Simulation summary

Task: estimate the r2SCAN result for the 60 Ga atoms in amorphous oxide of In and Ga in the atomic ratio 1:5 (melt-quench model no. 8, without defects) (remark: such values missed their lab check; a learned potential made the glass).
Answer: absolute gallium-71 quadrupolar coupling C_Q averaged over all gallium atoms 16.6 MHz, ⁷¹Ga QCC C_Q (mean magnitude over the 34 atoms with oxygen coordination number 4) 18.0 MHz, ⁷¹Ga QCC C_Q (mean magnitude over the 23 atoms with oxygen coordination number 5) 14.6 MHz and ⁷¹Ga QCC C_Q (mean magnitude over the 3 atoms with oxygen coordination number 6) 14.9 MHz